Simulation summary

VASP (PBEsol, Makov-Payne) run on lone Nb in HfO2 at Δμ(O) = −4.5 eV (remark: Fermi level 2 eV below the conduction edge) finished: formation energy = 0.0896 eV